Computed values

With DFT (r2SCAN), we obtain for hexagonal Lu2RuAl3 (No. 194) a density of 8.08 g/cm3, an energy above the convex hull of competing phases of -60 meV per atom, a cohesion energy of 4.97 eV per atom and an electronic density of states at the Fermi level N(E_F) of 0.51 per eV per atom.
Calculations on Ba8PdTa16O24(PO3)(PO4)15 (R3) with DFT (r2SCAN) yield a density of 5.60 g/cm3, an energy above the convex hull of competing phases of 21 meV per atom and a cohesion energy of 6.43 eV per atom.
Calculations on monoclinic Co3Ni2Pt (No. 12) with DFT (r2SCAN) yield a density of 11.72 g/cm3 and an electronic density of states at the Fermi level N(E_F) of 0.643 per eV per atom.
Calculations on 6H-perovskite Ba3InRu2O9 with DFT (r2SCAN) yield a density of 6.84 g/cm3, an energy above the convex hull of competing phases of -2 meV per atom and a cohesion energy of 5.26 eV per atom.